TaLuN$_{2}$O [Fmm2]; HSE06; calculated smallest direct gap: 2.996 eV
orthorhombic Au2KPSe4 [I222, orthorhombic], at 6 GPa; GW (G0W0@r²SCAN); calculated smallest direct gap: 0.731 eV
Al$_{6}$Fe$_{3}$Ti$_{2}$Hf [Imm2]; r²SCAN; calculated smallest direct gap: 0.802 eV
TiLa$_{2}$SrO$_{6}$ [R$\bar{3}$]; LDA; calculated smallest direct gap: 3.216 eV
ordered Rb$_{2}$S$_{0.5}$Se$_{0.5}$ [P4/mmm], +1% (001) biaxial strain; HSE03+SOC; calculated smallest direct gap: 2.488 eV; energy relative to the unstrained cell: 0.800 meV/atom; mean in-plane stress, positive in tension: 0.306 GPa
Cd$_{2}$Pb$_{2}$S$_{3}$Te [Cm], uniaxial strain ε = +1.6% along [010]; HSE06; calculated smallest direct gap: 1.755 eV; energy relative to the unstrained cell: 1.552 meV/atom; uniaxial stress, positive in tension: 1.131 GPa
wurtzite-derived MoZn$_{3}$N$_{4}$, -1% (001) biaxial strain; HSE06; calculated smallest direct gap: 3.558 eV
MgGa2PbN4 [Pmm2], on the lattice of MgGa2SnN4; HSE12; calculated smallest direct gap: 1.568 eV
CdPb$_{2}$Se$_{2}$Te [P$\bar{3}$m1]; r²SCAN; calculated smallest direct gap: 1.144 eV
Cu$_{2}$BaTe$_{2}$ [P$\bar{3}$m1]; LDA; calculated smallest direct gap: 0.695 eV
SrAl$_{2}$S$_{4}$ (strontium thioaluminate) [I422]; QSGW; calculated smallest direct gap: 6.099 eV
2H-aluminum nitride, uniaxial strain ε = +0.5% along [0001]; WC; calculated smallest direct gap: 4.168 eV; vs measured: unstrained AlN (P63mc): band gap = 6.28 eV